Calculated properties

compound	case	method	remark	result
wurtzite ZnO(10-10) face after fluorination to 11.9 F atoms per nm²	F atom (bonded to Mo, and to Zn of the surface; one of 2 alike) of intact adsorbed MoF6, coverage 0.75 per nm²	r2SCAN on r2SCAN+rVV10 geometries	the surface is metastable, as it has a lower form; partly dissociated, with a bond stretched by over 18%; at best metastable, as a reacted form is lower; a bond of the surface opens	Bader charge of F (ground state) -0.69 e; Bader charge of F (with the core hole, counting its charge) -0.02 e; adsorbate's gain of Bader electrons with the core hole (which overstates the charge transfer) 0.23; range of the initial-state F 1s shifts over the like atoms (highest less lowest) 0.18 eV
hydroxylated α-Al2O3(0001) (15.3 bridging OH/nm²)	F atom (in a molecule with no bond to the surface; bonded to Cl) of intact adsorbed ClF3, coverage 0.73 per nm²	r2SCAN on r2SCAN+rVV10 geometries	less sure, as electrons probably drifted into a level that the hole pulls down; a charge-transfer final state, so the main line may lie higher	Bader charge of F (with the core hole, counting its charge) 0.10 e; adsorbate's gain of Bader electrons with the core hole (which overstates the charge transfer) 0.59
fluorinated monoclinic HfO2(001), with 7.6 bridging F per nm²	F atom (bonded to C; one of 2 alike) of intact adsorbed CHF3, coverage 0.95 per nm²	r2SCAN on r2SCAN+rVV10 geometries	one of several forms of this termination; the surface is metastable, as it has a lower form	Bader charge of F (ground state) -0.66 e; Bader charge of F (with the core hole, counting its charge) 0.09 e; adsorbate's gain of Bader electrons with the core hole (which overstates the charge transfer) 0.07
fluorinated (111) surface of cubic bixbyite In2O3 with 3.4 bridging F atoms per nm²	F atom (in F5Mo; bonded to Mo; one of 3 alike) of reacted MoF6 (split into F5MoO (with O from the slab, on In) and F (on In)), coverage 0.56 per nm²	r2SCAN on r2SCAN+rVV10 geometries	other products may be lower	Bader charge of F (ground state) -0.55 e; range of the initial-state F 1s shifts over the like atoms (highest less lowest) 0.27 eV
clean (-111) face of ZrO2 in the monoclinic phase	F atom (bonded to W; F-W 1.85 Å) of intact adsorbed WF6, coverage 0.75 per nm²	r2SCAN on r2SCAN+rVV10 geometries	at best metastable, as a reacted form is lower; less sure, as electrons probably drifted into a level that the hole pulls down	Bader charge of F (with the core hole, counting its charge) 0.06 e; adsorbate's gain of Bader electrons with the core hole (which overstates the charge transfer) 0.33
Si(111) slab with every first-layer Si singly terminated by Cl	F atom (in CF2; bonded to C; one of 2 alike) of reacted CF2 (turned into CClF2 (with Cl from the slab, on Si)), coverage 0.87 per nm²	r2SCAN on r2SCAN+rVV10 geometries	other products may be lower	Bader charge of F (ground state) -0.67 e; Bader charge of F (with the core hole, counting its charge) 0.03 e; adsorbate's gain of Bader electrons with the core hole (which overstates the charge transfer) 0.41
(2×2)-O_fcc/Ir(111) at θ_O = 0.25	F atom (bonded to Si, and to Ir of the surface) of intact adsorbed SiMe3F, coverage 0.98 per nm²	r2SCAN on r2SCAN+rVV10 geometries	-	Bader charge of F (ground state) -0.85 e; Bader charge of F (with the core hole, counting its charge) -0.08 e; adsorbate's gain of Bader electrons with the core hole (which overstates the charge transfer) 0.17
(2×1)-reconstructed Ge(100) surface with one Ge–OH and one Ge–H per dimer, all Ge–OH on the same side of the row	F atom (in F2N; bonded to N; one of 2 alike) of reacted NF3 (split into F2N (on Ge) and F (on Ge)), coverage 0.78 per nm²	r2SCAN on r2SCAN+rVV10 geometries	other products may be lower	Bader charge of F (ground state) -0.37 e